Crystal & Space group & Theory & Result \\
\hline
Sr3CaAu & Pm-3m & r2SCAN & volume 46.4 Å3/atom \\
Cu$_{2}$MgSiS$_{4}$ & I$\bar{4}$2m & LDA & Debye temperature from elastic constants 368.3 K \\